DFT results

formula, symmetry, functional, hole effective mass (harmonic mean over directions) [m_e]
InAl5P6, C222, DFT-LDA, 0.349